## 4H-silicon carbide, N_i defect, 4H polytype, charge -1, no free-carrier scattering, averaged over directions
PBEsol (partly with r2SCAN force constants) + T-matrix and Boltzmann transport results
remark: the same calculation in r2SCAN missed its lab check on dopants that give free carriers; the defect's scattering is probably a little low; from a small supercell, whose images affect the defect strongly
phononic thermal conductivity at 300 K with 1 × 10¹⁷ defects per cubic centimeter: 422 W m-1 K-1
phonon thermal conductivity at 300 K and a defect density of 1 × 10¹⁸ cm⁻³: 401 W m-1 K-1
lattice thermal conductivity at 300 K for a defect concentration of 1 × 10¹⁹ cm⁻³: 317 W m-1 K-1
κ_L at 300 K with 1 × 10²⁰ defects/cm³: 159 W m-1 K-1

## bixbyite indium(III) oxide, Si_i defect, charge +4, no free-carrier scattering, 1e20 defects/cm³
HSE06 (partly with r2SCAN force constants) + T-matrix and Boltzmann transport results
remark: the same calculation in r2SCAN missed its lab check on dopants that give free carriers; the defect's scattering is probably a little low
κ_lat at 300 K with defect-induced IFC changes alone (defect mass set to zero): 8.18 W m-1 K-1

## ZnInGaO4 (R3m), Na on In's site, ordered model, neutral, 1e20 defects/cm³
r2SCAN + T-matrix and Boltzmann transport results
remark: this method missed its lab check; the real, disordered material conducts heat much less well
300 K lattice thermal conductivity k_⊥c: 17.6 W m-1 K-1
phonon thermal conductivity parallel to the c-axis at T = 300 K: 12.9 W m-1 K-1

## beta-Ga2O3 (C2/m), interstitial As, charge +5, no free-carrier scattering, averaged over directions
HSE06 (partly with r2SCAN force constants) + T-matrix and Boltzmann transport results
remark: the same calculation in r2SCAN missed its lab check on dopants that give free carriers; the defect's scattering is probably a little low
phononic thermal conductivity at 300 K with 1 × 10¹⁷ defects per cubic centimeter: 16.2 W m-1 K-1
phonon thermal conductivity at 300 K and a defect density of 1 × 10¹⁸ cm⁻³: 16.1 W m-1 K-1
lattice thermal conductivity at 300 K for a defect concentration of 1 × 10¹⁹ cm⁻³: 14.9 W m-1 K-1
κ_L at 300 K with 1 × 10²⁰ defects/cm³: 10.1 W m-1 K-1
κ_ph (T = 300 K, n_def = 1 × 10²¹ cm⁻³): 4.98 W m-1 K-1

## m-hafnia, As_O defect, threefold O site, charge +1, As relaxed off the site, like an interstitial beside a vacancy, no free-carrier scattering, 1e20 defects/cm³, averaged over directions
PBEsol (partly with r2SCAN force constants) + T-matrix and Boltzmann transport results
remark: the same calculation in r2SCAN missed its lab check on dopants that give free carriers; the host's anharmonic force constants fit less well than usual
lattice thermal conductivity κ_L at 300 K in the mass-only approximation for defect scattering: 12.6 W m-1 K-1

## diamond (carbon), Co_C defect, charge -2, 3 unpaired electrons, no free-carrier scattering
r2SCAN + T-matrix and Boltzmann transport results
remark: this method missed its lab check on dopants that give free carriers; leaves out scattering by the defect's spin or reorientation; rough, as it's largely extrapolated to long waves
κ_ph (T = 300 K, n_def = 1 × 10²¹ cm⁻³): 179 W m-1 K-1

## wurtzite AlN (P63mc), interstitial Au, charge +1, no free-carrier scattering, averaged over directions
PBEsol (partly with r2SCAN force constants) + T-matrix and Boltzmann transport results
remark: the same calculation in r2SCAN missed its lab check on dopants that give free carriers; the defect's scattering is probably a little low; rough, as an atom is too loosely held to be harmonic
phononic thermal conductivity at 300 K with 1 × 10¹⁷ defects per cubic centimeter: 307 W m-1 K-1
phonon thermal conductivity at 300 K and a defect density of 1 × 10¹⁸ cm⁻³: 287 W m-1 K-1
lattice thermal conductivity at 300 K for a defect concentration of 1 × 10¹⁹ cm⁻³: 209 W m-1 K-1
κ_L at 300 K with 1 × 10²⁰ defects/cm³: 75.1 W m-1 K-1